First-principles data

Formula & System & Method & Remark & d$_{min}$(O-Al) [Å] & d$_{min}$(O-Ni) [Å] & Dilation normal to the GB plane relative to the clean GB [Å] \\
\hline
interstitial O at the Σ9 (221)[1-10] symmetric tilt grain boundary in CsCl-type NiAl & 1.35 solute atoms per nm² & r2SCAN meta-GGA & a lower structure may exist & 1.80 & 2.05 & 0.05 \\